Computed values

GLLB-SC predicts that GaAlN₂ (Cm, No. 8) (ε_biax = -2.4% in the (100) plane) has a hole conductivity effective mass (directional harmonic mean) of 0.763 m_0.